{"formula": "ScTi2AlGe", "sg": "I4/mmm", "xc": "GGA-PBE", "net magnetization [Bohr magnetons per atom]": 0.00}
{"formula": "scheelite LiYF4", "xc": "GGA-PBE", "net magnetization [Bohr magnetons per atom]": 0.00}
{"formula": "MnReF6", "sg": "C2/m", "xc": "r2SCAN+U", "net magnetization [Bohr magnetons per atom]": 0.25}
{"formula": "GeSbI", "sg": "P3m1", "xc": "r2SCAN+D4", "net magnetization [Bohr magnetons per atom]": 0.00}
{"formula": "Na4(BO3)Cl", "sg": "P-6m2", "xc": "GGA-PBE", "net magnetization [Bohr magnetons per atom]": 0.00}
{"formula": "Cs2KCrF6", "sg": "Fm-3m", "xc": "GGA-PBE", "net magnetization [Bohr magnetons per atom]": 0.30}
{"formula": "FeAl2O4", "sg": "I41/amd", "xc": "r2SCAN+U", "net magnetization [Bohr magnetons per atom]": 0.00}
{"formula": "MgNi4Si", "sg": "Cmmm", "xc": "r²SCAN", "net magnetization [Bohr magnetons per atom]": 0.00}
{"formula": "KMg4P3", "sg": "R-3m", "xc": "HSEsol", "net magnetization [Bohr magnetons per atom]": 0.00}
{"formula": "HfRhSn", "sg": "P-62c", "xc": "r²SCAN", "net magnetization [Bohr magnetons per atom]": 0.00}
{"formula": "zircon-type ErCrO4", "xc": "r2SCAN+U", "remark": "4f moments left out", "net magnetization [Bohr magnetons per atom]": 0.17}
{"formula": "LaBi2O4Cl", "sg": "P4/mmm", "xc": "r²SCAN", "net magnetization [Bohr magnetons per atom]": 0.00}